First-principles data

LaSF in P4/nmm, holes / r²SCAN + SOC / highest power factor over relaxation time (300 K) 11 ×10¹⁰ W/(m K² s) / highest power factor over relaxation time (600 K) 35 ×10¹⁰ W/(m K² s) / highest power factor over relaxation time (900 K) 61 ×10¹⁰ W/(m K² s)
AgIrCl2F4 in C2/m, monoclinic / r2SCAN / rms displacement at 298 K (Ag, a) 0.164 Å / rms displacement at 298 K (Ag, b) 0.154 Å / rms displacement at 298 K (Ag, c) 0.166 Å / rms displacement at 298 K (Ir, a) 0.118 Å / rms displacement at 298 K (Ir, b) 0.124 Å / rms displacement at 298 K (Ir, c) 0.126 Å